First-principles data

* CaCuSn (Imm2, No. 44), r2SCAN structure, axes a < c < b: r²SCAN + Boltzmann transport with a constant mean free path (remark: this method missed its lab check; so anisotropic that a polycrystal's value can lie far from the mean) normal Hall coefficient at 295 K (low field along a, negative for n-type conduction) 3.44 ×10⁻¹⁰ m³/C, ordinary R<sub>H</sub> (B ∥ b, B → 0, 295 K) 5.97 ×10⁻¹⁰ m³/C, low-field ordinary Hall coefficient R<sub>H</sub> at 295 K for B ∥ c 3.64 ×10⁻¹⁰ m³/C, orientationally averaged weak-field ordinary Hall coefficient at 295 K 4.35 ×10⁻¹⁰ m³/C